Simulation summary

Within r²SCAN, B2 TiRu is found to have a volumetric mass density of 8.58 g/cm³, an energy above the lowest-energy combination of other phases of -266 meV per atom, a cohesive energy (E_coh) of 6.33 eV/atom and a DOS(EF) of 0.23 per eV per atom.